Relaxed structures from a DFT study of SiH3SiH2 adsorbed on Si-terminated CoSi2(111) precovered with 9.9 Cl per nm²

They can include metastable forms and reference structures, such as a clean host or a free molecule. Learned potentials proposed many of the starting structures, and made any amorphous part.

A slab (Cl11Co36H5Si74), relaxed in rev-vdW-DF2 with the first 54 atoms held:
126
Lattice="11.3475 0 0 -5.6737 9.8272 0 0 0 30" pbc="T T F"
Si 0 2.184 6
Si 3.783 2.184 6
Si 7.565 2.184 6
Si -1.891 5.46 6
Si 1.891 5.46 6
Si 5.674 5.46 6
Si -3.782 8.735 6
Si 0 8.735 6
Si 3.783 8.735 6
Co 1.891 1.092 6.772
Co 5.674 1.092 6.772
Co 9.456 1.092 6.772
Co 0 4.368 6.772
Co 3.783 4.368 6.772
Co 7.565 4.368 6.772
Co -1.891 7.643 6.772
Co 1.891 7.643 6.772
Co 5.674 7.643 6.772
Si 0 0 7.544
Si 3.783 0 7.544
Si 7.565 0 7.544
Si -1.891 3.276 7.544
Si 1.891 3.276 7.544
Si 5.674 3.276 7.544
Si -3.783 6.552 7.544
Si 0 6.552 7.544
Si 3.783 6.552 7.544
Si 1.891 1.092 9.088
Si 5.674 1.092 9.088
Si 9.456 1.092 9.088
Si 0 4.368 9.088
Si 3.783 4.368 9.088
Si 7.565 4.368 9.088
Si -1.891 7.643 9.088
Si 1.891 7.643 9.088
Si 5.674 7.643 9.088
Co 0 0 9.861
Co 3.783 0 9.861
Co 7.565 0 9.861
Co -1.891 3.276 9.861
Co 1.891 3.276 9.861
Co 5.674 3.276 9.861
Co -3.783 6.552 9.861
Co 0 6.552 9.861
Co 3.783 6.552 9.861
Si 0 2.184 10.633
Si 3.783 2.184 10.633
Si 7.565 2.184 10.633
Si -1.891 5.46 10.633
Si 1.891 5.46 10.633
Si 5.674 5.46 10.633
Si -3.782 8.735 10.633
Si 0 8.735 10.633
Si 3.783 8.735 10.633
Si 5.697 3.242 12.162
Si -1.85 3.264 12.184
Si 1.905 3.257 12.179
Si -3.74 6.548 12.166
Si 0.029 6.547 12.185
Si 3.775 6.538 12.168
Si -5.659 9.826 12.18
Si -1.868 9.814 12.181
Si 1.908 9.802 12.181
Co 7.592 2.153 12.918
Co 5.688 5.447 12.917
Co 0.014 8.731 12.93
Co 0.018 2.179 13.008
Co 3.821 2.166 12.994
Co 1.88 5.441 12.984
Co -1.849 5.465 12.956
Co -3.756 8.719 12.988
Co 3.785 8.723 12.961
Si 1.912 1.086 13.629
Si 3.787 4.368 13.604
Si 7.589 4.35 13.573
Si 5.672 7.635 13.583
Si 5.705 1.076 13.746
Si 9.473 1.072 13.73
Si 1.901 7.63 13.734
Si 0.007 4.349 13.794
Si -1.858 7.645 13.754
Si 7.602 2.17 15.211
Si 5.699 5.461 15.24
Si 0.022 8.748 15.216
Si 3.912 2.125 15.342
Si -1.854 5.506 15.275
Si 1.827 5.487 15.327
Si -3.658 8.694 15.341
Si 3.711 8.714 15.313
Si -0.038 2.192 15.36
Co 3.772 4.362 15.816
Co 7.589 4.377 15.794
Co 5.719 7.664 15.791
Co 1.91 1.093 15.85
Co 1.837 7.638 16.029
Co 9.419 1.033 16.082
Co 5.821 1.052 16.067
Co -0.058 4.351 16.125
Co -1.751 7.636 16.114
Si 9.336 3.24 16.625
Si 1.929 3.26 16.644
Si 5.7 3.373 16.644
Si 3.846 6.541 16.562
Si -5.656 9.805 16.633
Si 3.799 0.017 16.724
Si -3.75 6.532 16.659
Si -0.817 7.171 18.108
Cl 6.572 0.853 18.234
Si 8.748 0.885 18.22
Cl 1.314 7.683 18.22
Cl -0.281 5.085 18.311
Cl 4.128 6.609 18.622
Cl 2.1 3.229 18.724
Cl 5.449 3.662 18.692
Cl 7.424 6.41 18.738
Cl -5.308 9.712 18.714
Cl 3.572 0.378 18.764
Cl 8.913 3.049 18.946
Cl -1.16 7.456 20.152
Si 8.996 0.073 20.463
H 3.801 8.494 20.538
H 7.588 0.12 20.979
H 0.218 1.932 21.054
Si 10.318 1.527 21.762
H 9.524 2.742 22.107
H 10.674 0.809 23.023

A slab (Cl11Co36H5Si74), relaxed in rev-vdW-DF2 with the first 54 atoms held:
126
Lattice="11.3475 0 0 -5.6737 9.8272 0 0 0 30" pbc="T T F"
Si 0 2.184 6
Si 3.783 2.184 6
Si 7.565 2.184 6
Si -1.891 5.46 6
Si 1.891 5.46 6
Si 5.674 5.46 6
Si -3.782 8.735 6
Si 0 8.735 6
Si 3.783 8.735 6
Co 1.891 1.092 6.772
Co 5.674 1.092 6.772
Co 9.456 1.092 6.772
Co 0 4.368 6.772
Co 3.783 4.368 6.772
Co 7.565 4.368 6.772
Co -1.891 7.643 6.772
Co 1.891 7.643 6.772
Co 5.674 7.643 6.772
Si 0 0 7.544
Si 3.783 0 7.544
Si 7.565 0 7.544
Si -1.891 3.276 7.544
Si 1.891 3.276 7.544
Si 5.674 3.276 7.544
Si -3.783 6.552 7.544
Si 0 6.552 7.544
Si 3.783 6.552 7.544
Si 1.891 1.092 9.088
Si 5.674 1.092 9.088
Si 9.456 1.092 9.088
Si 0 4.368 9.088
Si 3.783 4.368 9.088
Si 7.565 4.368 9.088
Si -1.891 7.643 9.088
Si 1.891 7.643 9.088
Si 5.674 7.643 9.088
Co 0 0 9.861
Co 3.783 0 9.861
Co 7.565 0 9.861
Co -1.891 3.276 9.861
Co 1.891 3.276 9.861
Co 5.674 3.276 9.861
Co -3.783 6.552 9.861
Co 0 6.552 9.861
Co 3.783 6.552 9.861
Si 0 2.184 10.633
Si 3.783 2.184 10.633
Si 7.565 2.184 10.633
Si -1.891 5.46 10.633
Si 1.891 5.46 10.633
Si 5.674 5.46 10.633
Si -3.782 8.735 10.633
Si 0 8.735 10.633
Si 3.783 8.735 10.633
Si 3.833 0.016 12.179
Si -1.861 3.262 12.169
Si 1.909 3.297 12.177
Si 5.718 3.254 12.174
Si 3.798 6.516 12.177
Si 7.565 6.525 12.168
Si -0.009 6.575 12.179
Si -5.655 9.796 12.171
Si 1.909 9.783 12.192
Co 0.027 2.171 12.912
Co 7.611 2.159 12.914
Co -3.757 8.731 12.92
Co 3.805 2.212 12.975
Co -1.916 5.436 12.961
Co 5.698 5.415 12.968
Co 1.843 5.493 12.957
Co 3.821 8.662 12.954
Co 0.018 8.764 13.11
Si 9.503 1.032 13.648
Si 1.913 1.085 13.586
Si -1.911 7.625 13.582
Si -0.027 4.328 13.713
Si 3.748 4.405 13.678
Si 5.763 7.617 13.732
Si 5.687 1.184 13.766
Si 7.564 4.328 13.788
Si 1.926 7.655 13.795
Si 0.063 2.093 15.21
Si 7.715 2.085 15.168
Si 1.599 5.548 15.247
Si 3.853 2.431 15.312
Si -1.899 5.38 15.268
Si 5.742 5.452 15.276
Si 3.951 8.51 15.263
Si -3.585 8.711 15.253
Si 0.364 9.088 15.388
Co 2.042 1.115 15.801
Co -1.488 7.729 15.797
Co 9.535 0.862 15.924
Co 3.601 4.749 15.949
Co -0.095 4.198 16.015
Co 5.969 7.598 16.017
Co 5.76 1.52 16.1
Co 7.481 4.217 16.14
Co 2.011 7.642 16.183
Si 0.161 0.001 16.635
Si 3.95 0.073 16.573
Si 9.493 2.965 16.616
Si 1.93 3.314 16.656
Si -3.392 6.65 16.736
Si 5.319 3.665 16.985
Si 0.113 7.244 17.421
Si 3.221 6.304 17.598
Si 2.74 9.493 17.587
Cl 6.65 0.91 18.108
Cl -0.186 5.174 18.054
Cl 5.167 7.113 18.102
Cl 8.346 3.635 18.27
Cl 3.558 0.23 18.595
Cl 0.39 0.251 18.698
Cl 1.979 2.994 18.704
Cl -3.211 6.766 18.812
Cl 5.279 3.719 19.073
Cl -0.039 7.886 19.393
Cl 2.708 6.001 19.59
Si 3.256 9.468 19.963
H -0.968 2.583 20.225
H 4.326 8.52 20.377
H 1.994 9.046 20.639
Si 9.369 1.743 20.933
H 8.103 2.522 21.09
H 9.897 1.429 22.297

A slab (Cl11Co36H5Si74), relaxed in rev-vdW-DF2 with the first 54 atoms held:
126
Lattice="11.3475 0 0 -5.6737 9.8272 0 0 0 30" pbc="T T F"
Si 0 2.184 6
Si 3.783 2.184 6
Si 7.565 2.184 6
Si -1.891 5.46 6
Si 1.891 5.46 6
Si 5.674 5.46 6
Si -3.782 8.735 6
Si 0 8.735 6
Si 3.783 8.735 6
Co 1.891 1.092 6.772
Co 5.674 1.092 6.772
Co 9.456 1.092 6.772
Co 0 4.368 6.772
Co 3.783 4.368 6.772
Co 7.565 4.368 6.772
Co -1.891 7.643 6.772
Co 1.891 7.643 6.772
Co 5.674 7.643 6.772
Si 0 0 7.544
Si 3.783 0 7.544
Si 7.565 0 7.544
Si -1.891 3.276 7.544
Si 1.891 3.276 7.544
Si 5.674 3.276 7.544
Si -3.783 6.552 7.544
Si 0 6.552 7.544
Si 3.783 6.552 7.544
Si 1.891 1.092 9.088
Si 5.674 1.092 9.088
Si 9.456 1.092 9.088
Si 0 4.368 9.088
Si 3.783 4.368 9.088
Si 7.565 4.368 9.088
Si -1.891 7.643 9.088
Si 1.891 7.643 9.088
Si 5.674 7.643 9.088
Co 0 0 9.861
Co 3.783 0 9.861
Co 7.565 0 9.861
Co -1.891 3.276 9.861
Co 1.891 3.276 9.861
Co 5.674 3.276 9.861
Co -3.783 6.552 9.861
Co 0 6.552 9.861
Co 3.783 6.552 9.861
Si 0 2.184 10.633
Si 3.783 2.184 10.633
Si 7.565 2.184 10.633
Si -1.891 5.46 10.633
Si 1.891 5.46 10.633
Si 5.674 5.46 10.633
Si -3.782 8.735 10.633
Si 0 8.735 10.633
Si 3.783 8.735 10.633
Si 5.697 3.242 12.162
Si -1.849 3.264 12.184
Si 1.906 3.256 12.179
Si -3.739 6.548 12.166
Si 0.029 6.547 12.185
Si 3.776 6.538 12.167
Si -5.658 9.826 12.18
Si -1.867 9.814 12.181
Si 1.909 9.801 12.181
Co 7.592 2.153 12.918
Co 5.689 5.447 12.917
Co 0.014 8.731 12.93
Co 0.019 2.179 13.007
Co 3.822 2.166 12.995
Co 1.881 5.441 12.983
Co -1.848 5.464 12.957
Co -3.755 8.719 12.989
Co 3.785 8.723 12.962
Si 1.913 1.086 13.631
Si 3.787 4.368 13.605
Si 7.589 4.35 13.573
Si 5.672 7.635 13.584
Si 5.706 1.076 13.746
Si 9.474 1.071 13.73
Si 1.902 7.63 13.734
Si 0.009 4.349 13.793
Si -1.858 7.645 13.754
Si 7.603 2.17 15.21
Si 5.702 5.46 15.239
Si 0.024 8.748 15.216
Si 3.913 2.124 15.343
Si -1.851 5.506 15.276
Si 1.829 5.485 15.326
Si -3.656 8.693 15.342
Si 3.711 8.712 15.313
Si -0.036 2.19 15.36
Co 3.775 4.361 15.816
Co 7.591 4.377 15.793
Co 5.721 7.663 15.791
Co 1.911 1.092 15.852
Co 1.838 7.635 16.028
Co 9.42 1.032 16.081
Co 5.823 1.051 16.068
Co -0.056 4.349 16.125
Co -1.749 7.635 16.115
Si 9.338 3.239 16.624
Si 1.932 3.259 16.644
Si 5.703 3.372 16.643
Si 3.848 6.54 16.562
Si -5.656 9.805 16.633
Si 3.801 0.016 16.725
Si -3.748 6.531 16.659
Si -0.815 7.169 18.109
Cl 6.574 0.851 18.234
Si 8.751 0.882 18.219
Cl 1.316 7.68 18.22
Cl -0.28 5.083 18.31
Cl 4.131 6.61 18.621
Cl 2.103 3.23 18.724
Cl 5.451 3.662 18.691
Cl 7.425 6.41 18.738
Cl -5.308 9.716 18.715
Cl 3.573 0.377 18.765
Cl 8.916 3.046 18.946
Cl -1.157 7.454 20.152
Si 8.996 0.07 20.463
H 3.807 8.493 20.538
H 7.587 0.111 20.976
H 0.189 1.974 21.035
Si 10.312 1.532 21.76
H 9.498 2.726 22.133
H 10.705 0.807 23.006

A slab (Cl11Co36H5Si74), relaxed in rev-vdW-DF2 with the first 54 atoms held:
126
Lattice="11.3475 0 0 -5.6737 9.8272 0 0 0 30" pbc="T T F"
Si 0 2.184 6
Si 3.783 2.184 6
Si 7.565 2.184 6
Si -1.891 5.46 6
Si 1.891 5.46 6
Si 5.674 5.46 6
Si -3.782 8.735 6
Si 0 8.735 6
Si 3.783 8.735 6
Co 1.891 1.092 6.772
Co 5.674 1.092 6.772
Co 9.456 1.092 6.772
Co 0 4.368 6.772
Co 3.783 4.368 6.772
Co 7.565 4.368 6.772
Co -1.891 7.643 6.772
Co 1.891 7.643 6.772
Co 5.674 7.643 6.772
Si 0 0 7.544
Si 3.783 0 7.544
Si 7.565 0 7.544
Si -1.891 3.276 7.544
Si 1.891 3.276 7.544
Si 5.674 3.276 7.544
Si -3.783 6.552 7.544
Si 0 6.552 7.544
Si 3.783 6.552 7.544
Si 1.891 1.092 9.088
Si 5.674 1.092 9.088
Si 9.456 1.092 9.088
Si 0 4.368 9.088
Si 3.783 4.368 9.088
Si 7.565 4.368 9.088
Si -1.891 7.643 9.088
Si 1.891 7.643 9.088
Si 5.674 7.643 9.088
Co 0 0 9.861
Co 3.783 0 9.861
Co 7.565 0 9.861
Co -1.891 3.276 9.861
Co 1.891 3.276 9.861
Co 5.674 3.276 9.861
Co -3.783 6.552 9.861
Co 0 6.552 9.861
Co 3.783 6.552 9.861
Si 0 2.184 10.633
Si 3.783 2.184 10.633
Si 7.565 2.184 10.633
Si -1.891 5.46 10.633
Si 1.891 5.46 10.633
Si 5.674 5.46 10.633
Si -3.782 8.735 10.633
Si 0 8.735 10.633
Si 3.783 8.735 10.633
Si 3.833 0.016 12.179
Si -1.861 3.262 12.169
Si 1.909 3.297 12.176
Si 5.718 3.253 12.174
Si 3.798 6.516 12.177
Si 7.564 6.524 12.168
Si -0.01 6.575 12.179
Si -5.654 9.797 12.17
Si 1.908 9.782 12.192
Co 0.028 2.171 12.912
Co 7.612 2.159 12.914
Co -3.757 8.731 12.92
Co 3.805 2.213 12.975
Co -1.917 5.435 12.961
Co 5.697 5.414 12.968
Co 1.843 5.493 12.955
Co 3.821 8.662 12.954
Co 0.018 8.763 13.111
Si 9.504 1.032 13.648
Si 1.914 1.085 13.585
Si -1.912 7.624 13.582
Si -0.027 4.329 13.713
Si 3.747 4.406 13.68
Si 5.762 7.616 13.733
Si 5.687 1.183 13.766
Si 7.564 4.328 13.787
Si 1.927 7.656 13.795
Si 0.066 2.095 15.21
Si 7.717 2.082 15.169
Si 1.602 5.548 15.245
Si 3.854 2.43 15.312
Si -1.898 5.379 15.268
Si 5.74 5.45 15.275
Si 3.951 8.513 15.264
Si -3.585 8.709 15.253
Si 0.366 9.087 15.388
Co 2.044 1.113 15.799
Co -1.488 7.729 15.797
Co 9.541 0.865 15.924
Co -0.092 4.2 16.015
Co 3.601 4.748 15.951
Co 5.969 7.596 16.017
Co 5.761 1.518 16.099
Co 7.481 4.216 16.14
Co 2.012 7.64 16.183
Si 0.165 0 16.636
Si 3.951 0.071 16.575
Si 9.495 2.968 16.615
Si 1.93 3.311 16.657
Si -3.391 6.649 16.736
Si 5.319 3.663 16.986
Si 0.114 7.242 17.42
Si 3.221 6.302 17.599
Si 2.744 9.493 17.585
Cl 6.653 0.91 18.106
Cl -0.184 5.173 18.055
Cl 5.167 7.109 18.103
Cl 8.346 3.635 18.269
Cl 3.564 0.23 18.597
Cl 0.398 0.24 18.699
Cl 1.976 2.989 18.705
Cl -3.21 6.767 18.812
Cl 5.278 3.714 19.074
Cl -0.033 7.886 19.392
Cl 2.709 5.999 19.591
Si 3.262 9.477 19.96
H -0.948 2.588 20.191
H 4.32 8.517 20.375
H 1.994 9.071 20.637
Si 9.401 1.752 20.919
H 8.14 2.533 21.098
H 9.955 1.434 22.273

A slab (Cl11Co36H5Si74), relaxed in rev-vdW-DF2 with the first 54 atoms held:
126
Lattice="11.3475 0 0 -5.6737 9.8272 0 0 0 30" pbc="T T F"
Si 0 2.184 6
Si 3.783 2.184 6
Si 7.565 2.184 6
Si -1.891 5.46 6
Si 1.891 5.46 6
Si 5.674 5.46 6
Si -3.782 8.735 6
Si 0 8.735 6
Si 3.783 8.735 6
Co 1.891 1.092 6.772
Co 5.674 1.092 6.772
Co 9.456 1.092 6.772
Co 0 4.368 6.772
Co 3.783 4.368 6.772
Co 7.565 4.368 6.772
Co -1.891 7.643 6.772
Co 1.891 7.643 6.772
Co 5.674 7.643 6.772
Si 0 0 7.544
Si 3.783 0 7.544
Si 7.565 0 7.544
Si -1.891 3.276 7.544
Si 1.891 3.276 7.544
Si 5.674 3.276 7.544
Si -3.783 6.552 7.544
Si 0 6.552 7.544
Si 3.783 6.552 7.544
Si 1.891 1.092 9.088
Si 5.674 1.092 9.088
Si 9.456 1.092 9.088
Si 0 4.368 9.088
Si 3.783 4.368 9.088
Si 7.565 4.368 9.088
Si -1.891 7.643 9.088
Si 1.891 7.643 9.088
Si 5.674 7.643 9.088
Co 0 0 9.861
Co 3.783 0 9.861
Co 7.565 0 9.861
Co -1.891 3.276 9.861
Co 1.891 3.276 9.861
Co 5.674 3.276 9.861
Co -3.783 6.552 9.861
Co 0 6.552 9.861
Co 3.783 6.552 9.861
Si 0 2.184 10.633
Si 3.783 2.184 10.633
Si 7.565 2.184 10.633
Si -1.891 5.46 10.633
Si 1.891 5.46 10.633
Si 5.674 5.46 10.633
Si -3.782 8.735 10.633
Si 0 8.735 10.633
Si 3.783 8.735 10.633
Si 7.568 -0.001 12.178
Si 1.898 3.27 12.175
Si 5.676 3.274 12.175
Si 9.458 3.263 12.176
Si 0.002 6.55 12.174
Si 7.565 6.549 12.174
Si 3.787 6.551 12.176
Si -5.673 9.825 12.179
Si -1.889 9.815 12.174
Co -1.89 5.438 12.943
Co 0.002 2.18 12.955
Co 3.791 2.159 12.952
Co 7.572 2.18 12.959
Co 1.899 5.457 12.957
Co 5.676 5.461 12.962
Co -3.78 8.733 12.959
Co 0.002 8.734 12.962
Co 3.785 8.729 12.964
Si 1.89 1.088 13.71
Si 5.689 1.086 13.725
Si 9.457 1.093 13.729
Si 0.005 4.365 13.705
Si 3.789 4.361 13.689
Si 7.559 4.36 13.717
Si -1.891 7.637 13.689
Si 1.888 7.643 13.708
Si 5.677 7.645 13.722
Si 3.797 2.122 15.209
Si -0.046 2.217 15.23
Si 7.593 2.212 15.242
Si -1.912 5.4 15.2
Si 1.916 5.492 15.229
Si 5.64 5.497 15.238
Si 3.754 8.717 15.235
Si -3.77 8.764 15.237
Si -0.036 8.772 15.24
Co 1.893 1.132 16.043
Co -0.022 4.401 16.034
Co 3.781 4.367 15.993
Co -1.907 7.652 15.989
Co 1.877 7.678 16.031
Co 5.645 7.697 16.05
Co 5.688 1.122 16.067
Co 9.448 1.134 16.113
Co 7.56 4.404 16.052
Si 11.301 0.047 16.538
Si 1.921 3.292 16.49
Si -0.058 6.56 16.493
Si 7.622 0.014 16.645
Si 5.616 3.287 16.574
Si -3.744 6.563 16.572
Si 3.761 6.547 16.746
Si 3.779 0 16.759
Si -1.898 3.301 16.81
Cl 3.847 3.292 18.196
Cl 0.94 4.147 18.191
Cl 6.689 4.217 18.222
Cl -2.009 6.622 18.17
Cl 0.897 7.378 18.235
Cl 6.491 7.441 18.221
H 2.578 9.112 18.162
Si 9.41 0.336 18.325
Cl 1.023 0.916 18.252
Cl 6.43 1.042 18.278
H 4.662 8.985 18.45
Cl -1.852 3.47 18.948
Cl 3.713 6.395 18.854
Cl -1.919 9.67 18.861
Si 9.109 0.867 20.591
H 7.949 1.755 20.864
H 10.378 1.443 21.121
H 3.204 9.355 21.218

A slab (Cl11Co36H5Si74), relaxed in rev-vdW-DF2 with the first 54 atoms held:
126
Lattice="11.3475 0 0 -5.6737 9.8272 0 0 0 30" pbc="T T F"
Si 0 2.184 6
Si 3.783 2.184 6
Si 7.565 2.184 6
Si -1.891 5.46 6
Si 1.891 5.46 6
Si 5.674 5.46 6
Si -3.782 8.735 6
Si 0 8.735 6
Si 3.783 8.735 6
Co 1.891 1.092 6.772
Co 5.674 1.092 6.772
Co 9.456 1.092 6.772
Co 0 4.368 6.772
Co 3.783 4.368 6.772
Co 7.565 4.368 6.772
Co -1.891 7.643 6.772
Co 1.891 7.643 6.772
Co 5.674 7.643 6.772
Si 0 0 7.544
Si 3.783 0 7.544
Si 7.565 0 7.544
Si -1.891 3.276 7.544
Si 1.891 3.276 7.544
Si 5.674 3.276 7.544
Si -3.783 6.552 7.544
Si 0 6.552 7.544
Si 3.783 6.552 7.544
Si 1.891 1.092 9.088
Si 5.674 1.092 9.088
Si 9.456 1.092 9.088
Si 0 4.368 9.088
Si 3.783 4.368 9.088
Si 7.565 4.368 9.088
Si -1.891 7.643 9.088
Si 1.891 7.643 9.088
Si 5.674 7.643 9.088
Co 0 0 9.861
Co 3.783 0 9.861
Co 7.565 0 9.861
Co -1.891 3.276 9.861
Co 1.891 3.276 9.861
Co 5.674 3.276 9.861
Co -3.783 6.552 9.861
Co 0 6.552 9.861
Co 3.783 6.552 9.861
Si 0 2.184 10.633
Si 3.783 2.184 10.633
Si 7.565 2.184 10.633
Si -1.891 5.46 10.633
Si 1.891 5.46 10.633
Si 5.674 5.46 10.633
Si -3.782 8.735 10.633
Si 0 8.735 10.633
Si 3.783 8.735 10.633
Si 7.55 0.009 12.171
Si -1.894 3.28 12.171
Si 1.897 3.292 12.173
Si 5.654 3.284 12.179
Si 7.556 6.536 12.177
Si 0.017 6.562 12.169
Si 3.804 6.561 12.177
Si -1.882 9.808 12.173
Si 5.677 9.783 12.173
Co 0.004 2.149 12.92
Co -1.882 5.474 12.932
Co 3.761 2.169 12.951
Co 7.553 2.211 12.956
Co 1.923 5.496 12.967
Co 5.673 5.466 12.995
Co -3.768 8.698 12.959
Co 0.011 8.722 12.993
Co 3.763 8.737 12.965
Si 0.017 4.37 13.616
Si 1.889 1.047 13.704
Si 5.665 1.11 13.691
Si 9.434 1.095 13.676
Si 3.801 4.364 13.715
Si 7.56 4.403 13.721
Si 5.664 7.643 13.746
Si -1.9 7.632 13.755
Si 1.911 7.654 13.786
Si -0.01 2.102 15.134
Si 3.755 2.136 15.208
Si 7.487 2.268 15.219
Si -1.874 5.501 15.191
Si 1.945 5.514 15.244
Si -0.042 8.701 15.241
Si 5.677 5.523 15.337
Si -3.778 8.652 15.254
Si 3.77 8.764 15.255
Co 0.062 4.31 15.875
Co 5.631 1.135 16.009
Co 9.409 1.163 16.021
Co 3.794 4.328 16.017
Co 7.585 4.465 16.044
Co 1.802 0.983 16.071
Co 5.624 7.71 16.054
Co -1.862 7.571 16.232
Co 1.877 7.657 16.322
Si 7.511 0.024 16.436
Si 1.881 3.174 16.395
Si -1.841 3.319 16.373
Si 0.019 6.503 16.607
Si -1.891 9.726 16.658
Si 5.725 3.359 16.754
Si 3.821 6.481 16.795
Si 7.499 6.624 16.866
Si -0.114 0.792 17.251
H 2.382 7.902 17.757
Cl 0.219 4.891 18.085
Cl 5.303 0.585 18.208
Cl 8.409 0.862 18.182
Cl 2.879 3.508 18.207
Cl 8.665 3.994 18.169
Cl 5.314 8.747 18.154
Cl 2.35 0.409 18.256
Si -1.355 7.5 18.587
Si 1.028 7.707 18.843
Cl 5.818 3.475 18.863
Cl 4.032 6.234 18.892
Cl -0.14 1.95 19.042
Cl 7.216 6.586 18.98
H -1.522 6.241 19.356
H -1.9 8.573 19.464
H 1.526 6.54 19.612
H 1.482 8.916 19.59

A slab (Cl11Co36Si72), relaxed in rev-vdW-DF2 with the first 54 atoms held:
119
Lattice="11.3475 0 0 -5.6737 9.8272 0 0 0 30" pbc="T T F"
Si 0 2.184 6
Si 3.783 2.184 6
Si 7.565 2.184 6
Si -1.891 5.46 6
Si 1.891 5.46 6
Si 5.674 5.46 6
Si -3.782 8.735 6
Si 0 8.735 6
Si 3.783 8.735 6
Co 1.891 1.092 6.772
Co 5.674 1.092 6.772
Co 9.456 1.092 6.772
Co 0 4.368 6.772
Co 3.783 4.368 6.772
Co 7.565 4.368 6.772
Co -1.891 7.643 6.772
Co 1.891 7.643 6.772
Co 5.674 7.643 6.772
Si 0 0 7.544
Si 3.783 0 7.544
Si 7.565 0 7.544
Si -1.891 3.276 7.544
Si 1.891 3.276 7.544
Si 5.674 3.276 7.544
Si -3.783 6.552 7.544
Si 0 6.552 7.544
Si 3.783 6.552 7.544
Si 1.891 1.092 9.088
Si 5.674 1.092 9.088
Si 9.456 1.092 9.088
Si 0 4.368 9.088
Si 3.783 4.368 9.088
Si 7.565 4.368 9.088
Si -1.891 7.643 9.088
Si 1.891 7.643 9.088
Si 5.674 7.643 9.088
Co 0 0 9.861
Co 3.783 0 9.861
Co 7.565 0 9.861
Co -1.891 3.276 9.861
Co 1.891 3.276 9.861
Co 5.674 3.276 9.861
Co -3.783 6.552 9.861
Co 0 6.552 9.861
Co 3.783 6.552 9.861
Si 0 2.184 10.633
Si 3.783 2.184 10.633
Si 7.565 2.184 10.633
Si -1.891 5.46 10.633
Si 1.891 5.46 10.633
Si 5.674 5.46 10.633
Si -3.782 8.735 10.633
Si 0 8.735 10.633
Si 3.783 8.735 10.633
Si 3.812 0.001 12.175
Si -1.873 3.276 12.167
Si 1.92 3.273 12.175
Si 5.693 3.269 12.178
Si 3.798 6.529 12.182
Si 7.569 6.536 12.186
Si -0.011 6.566 12.179
Si -5.647 9.788 12.173
Si 1.924 9.804 12.172
Co 0.028 2.178 12.923
Co 7.581 2.178 12.926
Co 1.86 5.467 12.923
Co 3.809 2.185 12.983
Co -1.91 5.444 12.985
Co 5.688 5.44 12.962
Co -3.753 8.722 12.954
Co 3.81 8.687 12.981
Co 0.03 8.777 12.993
Si 1.907 1.077 13.618
Si 9.486 1.071 13.562
Si -1.876 7.642 13.641
Si -0.02 4.332 13.712
Si 3.762 4.382 13.685
Si 1.902 7.635 13.736
Si 5.681 1.15 13.758
Si 7.54 4.354 13.786
Si 5.734 7.628 13.757
Si 0.091 2.127 15.231
Si 7.626 2.122 15.171
Si 1.707 5.457 15.192
Si 3.845 2.297 15.325
Si -1.95 5.369 15.29
Si 5.675 5.443 15.306
Si 3.851 8.499 15.311
Si -3.605 8.637 15.292
Si 0.123 8.924 15.258
Co 2.006 1.04 15.847
Co 9.499 0.955 15.78
Co 3.639 4.555 15.946
Co -1.564 7.582 15.923
Co -0.064 4.265 16.021
Co 1.8 7.537 16.099
Co 5.887 7.615 16.053
Co 5.743 1.325 16.164
Co 7.453 4.226 16.155
Si 9.475 3.073 16.488
Si 0.076 0.004 16.584
Si 2.03 9.728 16.611
Si 1.918 3.249 16.682
Si -1.806 9.782 16.66
Si -3.531 6.571 16.8
Si 5.353 3.54 16.973
Si 3.123 6.203 17.485
Si 0.056 7.155 17.543
Cl 4.982 7.176 18.09
Cl -0.206 5.094 18.156
Cl 6.694 0.804 18.266
Cl 8.407 3.508 18.264
Cl 10.945 0.472 18.585
Cl 3.332 0.044 18.662
Cl 1.88 2.829 18.713
Cl -3.375 6.635 18.883
Cl 5.269 3.605 19.057
Cl 2.672 5.874 19.502
Cl 0.013 7.86 19.5
